atomic O adsorbed on Al-terminated RuAl(100) precovered with 14.0 O per nm² (1.07 nm² cell) was studied in r²SCAN+rVV10//rev-vdW-DF2 (remark: the same calculation in rev-vdW-DF2 missed its lab check on clean surfaces; the surface itself rearranges; the layer rearranges into a lower form than its reference; may include a further rebuilding of the surface), where its formation energy relative to H2O(g) and H2(g) equals -1.81 eV and its ΔΔE_ads vs. clean surface (positive = weaker binding) equals -0.86 eV.

Within DD-PBE0, F on O's site in amorphous InGaZnO4 of low density (5.24 g/cm³) (at an O site originally bonded to Zn at 2.00 Å, In at 2.04 Å, In at 2.05 Å, Fermi level at the conduction band minimum, against ½F2 and ½O2) (remark: a learned potential made the glass; not checked against measurements; one site in one model) is found to have an E^f (q = +1) of -0.57 eV and an E^f (q = -1) of -0.51 eV.

CH* on Rh(211) was studied in rev-vdW-DF2 (remark: this method missed its lab check), where its formation energy relative to CH4(g) and H2(g) equals 0.53 eV.

Within optB88-vdW//rev-vdW-DF2, Mo(PF3)4* on Mo(110) (remark: the same calculation in rev-vdW-DF2 missed its lab check) is found to have a ΔEf [Mo(s), HF(g), PH3(g), H2(g) reference] of -10.34 eV.

Ru(CO)3 adsorbed on Ru(0001) with an O precoverage of 12.6 nm⁻² (slab cell with a surface area of 1.59 nm²) was studied in optB88-vdW//rev-vdW-DF2 (remark: the same calculation in rev-vdW-DF2 missed its lab check on clean surfaces), where its ΔEf [Ru(s), CH4(g), H2O(g), H2(g) reference] equals 4.89 eV.

Within r²SCAN+rVV10//rev-vdW-DF2, the C2H5–NiSi(010) adsorption system (nickel/silicon surface termination, Miller indices in the b < a < c setting) (remark: the same calculation in rev-vdW-DF2 missed its lab check) is found to have a formation energy relative to CH4(g) and H2(g) of 0.32 eV.

interstitial oxygen in amorphous indium gallium zinc oxide (In:Ga:Zn = 5:1:6) (at a site where it rests at charge 0 as a peroxide ion, with O bonded to In at 2.20 Å, In at 2.28 Å, In at 2.55 Å, and O bonded to In at 2.23 Å, In at 2.28 Å, Zn at 2.40 Å, Fermi level at the conduction band minimum, against ½O2) was studied in r2SCAN meta-GGA (remark: a learned potential made the glass; not checked against measurements, and a related check on crystals missed; one site in one model), where its E^f (q = 0) equals 0.58 eV.

self-trapped holes (a peroxide at charge +2) in amorphous In-Ga-Zn oxide (In:Ga:Zn = 1:3:2) (on atoms within a few Å of an O site at the top of the valence band, originally bonded to Ga at 1.84 Å, Ga at 1.86 Å, Zn at 1.97 Å, Fermi level at the conduction band minimum, against the perfect film) was studied in HSE06 hybrid DFT (remark: a learned potential made the glass; not checked against measurements, and a related check on crystals missed; a single hole may be bound too weakly; one site in one model), where its E^f (q = +1) equals 2.23 eV.

MoO(NH3)Cl/β-Mo2N(001) (mixed Mo/N termination) was studied in RPBE//rev-vdW-DF2 (remark: the same calculation in rev-vdW-DF2 missed its lab check), where its E_f [Mo(s)/HCl(g)/NH3(g)/H2O(g)/H2(g) references] equals -2.35 eV.

Within r²SCAN+rVV10//rev-vdW-DF2, IrO adsorbed on Ir(111) with an O precoverage of 7.8 nm⁻² (slab cell with a surface area of 1.03 nm²) (remark: the same calculation in rev-vdW-DF2 missed its lab check on clean surfaces) is found to have a formation energy relative to Ir(s), H2O(g) and H2(g) of 2.59 eV and a ΔΔE_ads vs. clean surface (positive = weaker binding) of 1.24 eV.

atomic Si adsorbed on Si-terminated CoSi2(111) was studied in optB88-vdW//rev-vdW-DF2 (remark: the same calculation in rev-vdW-DF2 missed its lab check), where its formation energy relative to SiH4(g) and H2(g) equals -0.08 eV.

Within HSE06 hybrid DFT, a single O2 molecule in an interstitial position in amorphous In2O3 (EF = E_CBM, with respect to O2(g), site bordering a void, geometry at charge 0: spin-triplet O2, both O atoms without metal bonds) (remark: a learned potential made the glass; not checked against measurements, and a related check on crystals missed; without dispersion; one site in one model; includes a lasting rearrangement of the glass) is found to have an E^f (q = -2) of 1.34 eV.

Within r²SCAN+rVV10//rev-vdW-DF2, Co(cyclo[CCHCHCHCH])(CO)2 adsorbed on Al/Co-terminated CoAl(110) (remark: the same calculation in rev-vdW-DF2 missed its lab check; the slab's lower magnetic state isn't used) is found to have a ΔEf [Co(s), CH4(g), H2O(g), H2(g) reference] of 8.24 eV.

CH3CHC on N-terminated ε-TaN(10-11) was studied in RPBE//rev-vdW-DF2 (remark: the same calculation in rev-vdW-DF2 missed its lab check), where its formation energy relative to CH4(g) and H2(g) equals 2.70 eV.

an O vacancy in amorphous In-Ga oxide (In:Ga = 2:1) (mean over 9 sites with 2 In + 1 Ga around the O site, Fermi level at the conduction band minimum, against ½O2) was studied in HSE06 hybrid DFT (remark: a learned potential made the glass; not checked against measurements), where its E^f (q = +2) equals 2.30 eV.

Within r²SCAN+rVV10//rev-vdW-DF2, the SiFI2 adsorbate on (021)-oriented C49 TiSi2 terminated by its Si plane (lattice constants a < c < b) (remark: the same calculation in rev-vdW-DF2 missed its lab check; some starts fell apart, so it may be short-lived) is found to have a ΔEf [HF(g)/SiH4(g)/HI(g)/H2(g) reference] of -3.69 eV.

Within optB88-vdW//rev-vdW-DF2, OC(O)CFO adsorbed on Cu(111) (remark: the same calculation in rev-vdW-DF2 missed its lab check) is found to have a ΔEf [H2O(g)/CH4(g)/HF(g)/H2(g) reference] of 3.82 eV.

Ti(cyclo[CCHCHCHCH])Cp adsorbed on N/Ti-terminated TiN(100) was studied in RPBE//rev-vdW-DF2 (remark: the same calculation in rev-vdW-DF2 missed its lab check), where its formation energy relative to Ti(s), CH4(g) and H2(g) equals 12.59 eV.

interstitial O near the interface of HfO2/SiO2 on Si(001) (0.8 Å into the Si from interface 1, the upper (001) face of Si against SiO2, bonded to 2 Si at charge 0, Fermi level at the VBM of Si, against O2 molecules) was studied in HSE06 hybrid DFT (remark: one site in one model; not converged with the cell's size; not checked against measurements), where its defect formation energy E_f for q = 0 equals -4.08 eV.

Within optB88-vdW//rev-vdW-DF2, C2 adsorbed on Mo/Si-terminated tetragonal MoSi2(110) (remark: the same calculation in rev-vdW-DF2 missed its lab check) is found to have a formation energy relative to CH4(g) and H2(g) of 3.16 eV.

Al(CH3CH(CH2)CH3)2 adsorbed on the Al-terminated Al3Ta(110) surface was studied in r²SCAN+rVV10//rev-vdW-DF2 (remark: the same calculation in rev-vdW-DF2 missed its lab check; some starts fell apart, so it may be short-lived), where its formation energy relative to Al(s), CH4(g) and H2(g) equals 4.84 eV.

Al(N(CH3)2)(Me-amd) adsorbed on Al/Ni-terminated NiAl(110) (Me-amd: N,N'-dimethylacetamidinate) was studied in optB88-vdW//rev-vdW-DF2 (remark: the same calculation in rev-vdW-DF2 missed its lab check), where its ΔEf [Al(s), CH4(g), NH3(g), H2(g) reference] equals 2.51 eV.

CH3CH2CH adsorbed on Ni(111) was studied in r²SCAN+rVV10//rev-vdW-DF2 (remark: the same calculation in rev-vdW-DF2 missed its lab check), where its formation energy relative to CH4(g) and H2(g) equals 2.09 eV.

interstitial oxygen in amorphous indium gallium zinc oxide (In:Ga:Zn = 2:1:2) (at a site where it rests at charge 0 as a peroxide ion, with O bonded to Ga at 1.88 Å, Zn at 2.01 Å, and O bonded to In at 2.12 Å, Zn at 2.16 Å, In at 2.50 Å, Fermi level at the conduction band minimum, against ½O2) was studied in HISS (remark: a learned potential made the glass; not checked against measurements, and a related check on crystals missed; a single hole may be bound too weakly; one site in one model), where its E^f (q = -1) equals 0.25 eV.